crystal; system; functional; remark; nuclear quadrupole coupling constant C_Q of ⁷¹Ga [MHz]
amorphous In-Ga oxide (In:Ga = 1:5); "Ga atom (bonded to 5 O; 3.05 Å from the defect) at interstitial H (charge -1; as H on metal; nearest metals Ga at 1.6 Å, In at 2.1 Å, Ga at 3.0 Å, Ga at 3.0 Å and Ga at 3.3 Å)"; HSE06 on r2SCAN geometries; "such values missed their lab check; a learned potential made the glass; usually not the lowest form at this charge"; 23.9